First-principles data

HSE06 gives the (Mn_{Ga} + F_{N}) complex in gallium nitride (charge -1, spin 5/2, about C1 symmetry, nucleus: Mn with 3 N at 2.04 to 2.09 Å and 1 F at 2.09 Å, part of the defect and with the most spin) (remark: not checked against measurements) a nuclear quadrupole coupling constant of ⁵⁵Mn of 64.3 MHz and an electric field gradient asymmetry parameter of 0.25. DD-PBE0 on HSE06 geometries gives the (Mnᵢ + Au_{Si}) complex in silicon (charge 0, spin 2, about Cs symmetry, nucleus: Mn with 9 Si at 2.50 to 2.77 Å and 1 Au at 2.54 Å, part of the defect and with the most spin) (remark: not checked against measurements; sensitive to the k-mesh) a nuclear quadrupole coupling constant of ⁵⁵Mn of -34.8 MHz. r2SCAN on HSE06 geometries predicts that Mn_{Ti} in rutile titanium dioxide (space group No. 136) (charge +1, spin 2, about C1 symmetry, nucleus: Mn with 6 O at 1.86 to 1.96 Å, part of the defect and with the most spin) (remark: not checked against measurements; a lower, rearranged state exists) has a nuclear quadrupole coupling constant of ⁵⁵Mn of 7.86 MHz.